cubic ruthenium monosilicide (F-43m) was studied in DFT (LDA), where its formation energy per atom equals 0.4 eV/atom. Measurements on RuSi (phase not stated) find a formation enthalpy of -67 kJ/mol, or -0.347 eV/atom (298 K).

Within DFT-r2SCAN, tetragonal ZnSc2Nb3 (P4/mmm) is found to have a formation energy per atom of 0.1 eV/atom.

TiPdAl (P63/mmc) was studied in DFT-HSE06 (remark: doubtful: it includes the strain energy of another functional's geometry), where its formation energy per atom equals -0.8 eV/atom.

Within MACE-MPA-0 (machine-learned potential), tetragonal AlCuNiPd (I-4m2) is found to have a formation energy per atom of -0.5 eV/atom.

half-Heusler SnPtSc was studied in WC, where its formation energy per atom equals -1.0 eV/atom.

tetragonal NiCaCN (P4/nmm) was studied in DFT-PBEsol, where its formation energy per atom equals -0.6 eV/atom.

cubic AlIrOsZr (F-43m) was studied in DFT-PBEsol, where its formation energy per atom equals -0.7 eV/atom.

rhombohedral Zn4PbSe2Te3 (R3m) was studied in DFT-r2SCAN, where its formation energy per atom equals -0.6 eV/atom.

Au2Cu2InSn (I4mm) was studied in DFT-PBEsol, where its formation energy per atom equals -0.1 eV/atom.

rhombohedral Y2SbSe (R-3m) was studied in DFT (LDA), where its formation energy per atom equals -1.6 eV/atom.

tetragonal Mn2LaGeSi (I4mm) was studied in DFT-HSE06 (remark: doubtful), where its formation energy per atom equals -0.6 eV/atom.

Within DFT-HSE06, Zn2InN (R-3m) is found to have a formation energy per atom of 0.2 eV/atom.

Within DFT-HSE06, monoclinic Mg2Sr3BaSb4 (Cm) is found to have a formation energy per atom of -1.1 eV/atom.

Within DFT-HSE06, tetragonal CuRh3 (P4/mmm) (remark: doubtful: it includes the strain energy of another functional's geometry) is found to have a formation energy per atom of 0.0 eV/atom.

rhombohedral Al2SrSb2 (R-3m) was studied in DFT (LDA) (remark: doubtful: it includes the strain energy of another functional's geometry), where its formation energy per atom equals -0.5 eV/atom.

Within DFT-HSE06, monoclinic Y4PSbBi2 (P2/m) is found to have a formation energy per atom of -1.3 eV/atom.